{"compound": "Al3Sr2", "space_group": "Fdd2", "method": "r2SCAN", "average Bader charge of Sr [e]": 1.26, "average Bader charge of Al [e]": -0.84}
{"compound": "CuBr2", "space_group": "C2/m", "method": "r2SCAN+U+rVV10", "magnetization M [μB per atom]": 0.00}
{"compound": "Zn2Ca3Si2", "space_group": "C2/m", "method": "r2SCAN", "Ca 3d partial density of states at the Fermi level per eV per Ca atom": 0.38, "Zn 3d partial density of states at the Fermi level per eV per Zn atom": 0.006, "Si 3p partial density of states at the Fermi level per eV per Si atom": 0.36}
{"compound": "Al3MnTa2", "space_group": "R-3m", "method": "r2SCAN", "Ta 5d partial density of states at the Fermi level per eV per Ta atom": 0.70, "Mn 3d partial density of states at the Fermi level per eV per Mn atom": 0.92, "Al 3p partial density of states at the Fermi level per eV per Al atom": 0.13}
{"compound": "Pb3Y5", "space_group": "P63/mcm", "method": "r2SCAN", "atomic volume [Å3/atom]": 29.4}
{"compound": "AuAsTe", "space_group": "Cm", "method": "r2SCAN+rVV10", "elastic stiffness C11 [GPa]": 110, "elastic stiffness C12 [GPa]": 4.3, "elastic stiffness C13 [GPa]": 39.5, "elastic stiffness C22 [GPa]": 85.6, "elastic stiffness C23 [GPa]": 6.4, "elastic stiffness C33 [GPa]": 82.1}
{"compound": "strontium sulfite", "space_group": "Pnma", "method": "r2SCAN", "ΔE_hull [meV atom⁻¹]": 71, "cohesive energy [eV atom⁻¹]": 5.01, "ρ [g/cm^3]": 3.94, "observed": "SrSO3 (orthorhombic): density 3.9 g/cm³"}
{"compound": "Ta5Ru6Sb", "space_group": "Immm", "method": "r2SCAN", "absorptive part of the interband relative permittivity at 0.5 eV": 29, "absorptive part of the interband relative permittivity at 0.75 eV": 24, "absorptive part of the interband relative permittivity at 1 eV": 29, "absorptive part of the interband relative permittivity at 1.25 eV": 30, "absorptive part of the interband relative permittivity at 1.5 eV": 29, "absorptive part of the interband relative permittivity at 2 eV": 28}
{"compound": "Ti5VS10", "space_group": "P-1", "method": "r2SCAN", "average Bader charge of Ti [e]": 1.79, "average Bader charge of V [e]": 1.41, "average Bader charge of S [e]": -1.04}
{"compound": "Ac4CaSe7", "space_group": "Cm", "method": "r2SCAN+rVV10", "calculated Eg (direct) [eV]": 1.80, "calculated electronic band gap Eg with SOC included [eV]": 1.46}
{"compound": "Sr2SiSe2S2", "space_group": "P21/m", "method": "r2SCAN+rVV10 shifted to the HSE06 gap", "photon energy at which the direct absorption coefficient reaches 1 μm⁻¹ [eV]": 3.93, "calculated onset energy in excess of the band gap Eg [eV]": 0.70, "photon energy at which the direct absorption coefficient reaches 10 μm⁻¹ [eV]": 4.30, "direct-transition absorption coefficient α(589 nm) [per μm]": 0.00, "theoretical maximum power conversion efficiency of a 0.5 μm thick solar cell from direct absorption [%]": 0.4}
{"compound": "Sr2ThH8", "space_group": "Immm", "method": "r2SCAN shifted to the HSE06 gap", "na(589 nm)": 2.47, "refractive index for 589 nm light polarised parallel to the b-axis": 2.34, "n (E ∥ c, λ = 589 nm)": 2.30}
{"compound": "Sm3NdNa4Se8", "space_group": "R-3m", "method": "r2SCAN+rVV10", "minimum Sm–Se interatomic distance [Å]": 2.92, "minimum Nd–Se interatomic distance [Å]": 2.95, "minimum Na–Se interatomic distance [Å]": 3.00}
{"compound": "Zn5Ni5Ca2", "space_group": "Pmmm", "method": "r2SCAN", "unscreened intraband plasma energy [eV]": 4.66, "minimum principal-axis bare plasma energy ħω_p,min [eV]": 3.23, "lowest-energy plasmon [eV]": 6.91, "Q_LSP (−ε′/ε″) at 633 nm": 0.70, "solar absorptance at zero transmittance [%]": 35, "luminous transmittance of a 10 nm thick film [%]": 37}
{"compound": "AgRhSr2", "space_group": "Amm2", "method": "r2SCAN", "minimum Rh–Ag interatomic distance [Å]": 2.71, "minimum Sr–Ag interatomic distance [Å]": 3.18, "minimum Sr–Rh interatomic distance [Å]": 3.21}
{"compound": "SnSrRbSe3", "space_group": "Cmcm", "method": "r2SCAN+rVV10", "unscreened intraband plasma energy [eV]": 2.51, "minimum principal-axis bare plasma energy ħω_p,min [eV]": 0.14, "lowest-energy plasmon [eV]": 1.80, "threshold photon energy ħω_ib for interband absorption [eV]": 2.43, "width of the transparency window above the plasmon [eV]": 0.62, "solar absorptance at zero transmittance [%]": 72}
{"compound": "chalcopyrite GaSb0.5As0.5", "method": "r2SCAN+rVV10", "elastic stiffness C11 [GPa]": 103, "elastic stiffness C12 [GPa]": 45.2, "elastic stiffness C13 [GPa]": 45.6, "elastic stiffness C33 [GPa]": 101, "elastic stiffness C44 [GPa]": 51.8, "elastic stiffness C66 [GPa]": 51.3}
{"compound": "Zr3Se", "space_group": "P42/n", "method": "r2SCAN", "Vzz at the Se nucleus [×10²¹ V/m²]": -1.95, "EFG asymmetry parameter η at the Se site": 0.63}
{"compound": "Ir3Hf2Y2", "space_group": "R-3m", "method": "r2SCAN", "E_form [eV atom⁻¹]": -0.96}
{"compound": "NiFeLa", "space_group": "Imma", "method": "r2SCAN", "plasma energy ħω_p [eV]": 2.28, "rms electron group velocity at EF [×10⁵ m/s]": 2.15, "ρ0 × λ [×10⁻¹⁶ Ω m²]": 21.7, "lowest Drude plasma frequency [eV]": 1.88, "ħω_p (max) [eV]": 2.67, "electrical resistivity times electron mean free path (ρ·λ) for transport along the best axis [×10⁻¹⁶ Ω m²]": 15.8}
{"compound": "La2Ag2Zn15", "space_group": "R-3m", "method": "r2SCAN", "remark": "metallic, and in good metals electrons carry most of the heat", "Pugh's ductility index (B/G)": 1.98, "compressional wave velocity [km s⁻¹]": 4.35, "speed of sound (transverse waves) [km s⁻¹]": 2.39, "mean sound velocity vm [km s⁻¹]": 2.67, "ΘD [K]": 311, "minimum lattice contribution to the thermal conductivity [W/(m K)]": 0.78}
{"compound": "VCuTl2Cl6", "space_group": "P-3m1", "method": "r2SCAN+U+rVV10", "ΔE_hull [meV atom⁻¹]": 8, "ρ [g/cm^3]": 5.18, "formation energy per atom including spin-orbit coupling [eV atom⁻¹]": -1.163}
{"compound": "rock-salt thulium nitride", "method": "HSE06", "remark": "4f levels left out", "calculated Eg (direct) [eV]": 1.56}
{"compound": "PdGdGe", "space_group": "Pmmn", "method": "r2SCAN", "density of states at the Fermi energy [per eV per atom]": 0.31}
{"compound": "BaMnWO6", "space_group": "P312", "method": "HSE06", "calculated E_gap [eV]": 3.65}
{"compound": "CuNi2Mn3P6O24", "space_group": "P1", "method": "r2SCAN+U", "atomic volume [Å3/atom]": 11.4}
{"compound": "RbY2InS4", "space_group": "P-6m2", "method": "HSE06", "calculated Eg (direct) [eV]": 3.04, "calculated electronic band gap Eg with SOC included [eV]": 2.34}
{"compound": "Sn4Pd3RhBa2", "space_group": "P-4m2", "method": "r2SCAN", "energy width ΔE of the hyperbolic window [eV]": 0.00, "average imaginary part of the interband relative permittivity (800–2500 nm)": 36}
{"compound": "AlPdTi2", "space_group": "P4/mmm", "method": "r2SCAN", "unscreened intraband plasma energy [eV]": 4.39, "minimum principal-axis bare plasma energy ħω_p,min [eV]": 3.51, "lowest-energy plasmon [eV]": 15.53, "Q_LSP (−ε′/ε″) at 633 nm": 0.12, "solar absorptance at zero transmittance [%]": 41, "luminous transmittance of a 10 nm thick film [%]": 30}
{"compound": "Zn10Ag2La", "space_group": "Fmmm", "method": "r2SCAN", "optical reflectivity R at 450 nm [%]": 68, "optical reflectivity R at 550 nm [%]": 73, "optical reflectivity R at 633 nm [%]": 69, "optical reflectivity R at 650 nm [%]": 69}
{"compound": "RhTi5", "space_group": "P4/mmm", "method": "r2SCAN", "bulk modulus B [GPa]": 130}
{"compound": "In5Rh2Ti4", "space_group": "P2/m", "method": "r2SCAN", "minimum Ti–Rh interatomic distance [Å]": 2.56, "minimum Rh–In interatomic distance [Å]": 2.80, "minimum Ti–In interatomic distance [Å]": 2.97}